Calculated properties

At the PBEsol+SOC level, P at the S position (P_S) (1-fold site) in BiSbOS2 (space group P4/nmm, No. 129) (12.5% P doping) (remark: doubtful) shows a total spin moment ms of the cell of 0.247 μ_B and a maximum local spin moment of 0.049 μ_B.
According to GGA-PBEsol, an YCo2BGe(100) slab (space group I4mm, No. 107) (7.4 Å thin film) has a mean density of states in a window of roughly ±0.2 eV centred on EF of 0.511 states/eV per atom.
At the r2SCAN+D3(BJ)-ATM level, a two-dimensional structure of TaSn2SSe5 (space group Cm, No. 8) (layer count 1) shows a formation enthalpy of -0.54 eV atom⁻¹.
At the r2SCAN meta-GGA level, a neutral vacancy on the In sublattice (V_In) (site 2 of 2) in Au12CuIn3 (space group P4/mmm, No. 123) (periodic cell with 32 atoms) shows a mean density of states in a window of roughly ±0.4 eV centred on EF of 0.294 states/eV per atom.
At the HSE06 hybrid DFT level, Ga substituting for Ca in CaAl2O4 (space group P21/m) (1 in 4) shows a calculated widest gap in the density of states around EF of 2.474 eV, a calculated HOMO-LUMO energy gap ΔEHL of 1.522 eV, a total spin moment ms of the cell of 1 μ_B and a maximum local spin moment of 0.452 μ_B.
According to WC, In2SnSe (space group I-42d, No. 122) has a calculated bandgap of 0.00 eV.
At the r2SCAN meta-GGA level, Zr3Ru3Ge2Si (space group P-62m) shows a formation enthalpy of -0.94 eV atom⁻¹.
According to r2SCAN meta-GGA, a neutral Se antisite on the As site (Se_As) in Y6SiAs2Se3 (space group C2/m, No. 12) (periodic cell with 36 atoms) has a mean radial shift ⟨Δr⟩ of the defect's first neighbours (negative if inward) of 0.059 angstrom and a maximum displacement of a host atom from its unrelaxed position of 0.069 angstrom.
At the DD-RSH-CAM level, Ta at the Mg position (Ta_Mg) in double perovskite MgLa2GeO6 (1 out of 4) shows a calculated widest gap in the density of states around EF of 4.418 eV, a calculated HOMO-LUMO energy gap ΔEHL of 2.285 eV, a total spin moment ms of the cell of 3 μ_B and a maximum local spin moment of 1.254 μ_B.
According to GGA-PBEsol, a RuIr3(110) slab (space group P4/mmm, No. 123) (5.7 Å thin film) has an electron work function of 5.35 eV.
According to WC, a neutral P vacancy in Sc7P3 (space group P63mc) (40-atom cell) has a mean density of states in a window of roughly ±0.4 eV centred on EF of 1.090 states/eV per atom.
According to GGA-PBEsol, TaCo2B4 (space group Immm, No. 71) has a mean density of states in a window of roughly ±0.2 eV centred on EF of 0.284 states/eV per atom, a Voigt–Reuss–Hill shear modulus of 207.7 GPa, a Young's modulus (Voigt–Reuss–Hill average) of 511.3 GPa, a Voigt-Reuss-Hill Poisson ratio ν_VRH of 0.231, a longitudinal acoustic velocity (polycrystalline average) of 7.782 km/s and a transverse sound velocity vt of the polycrystalline aggregate of 4.604 km/s.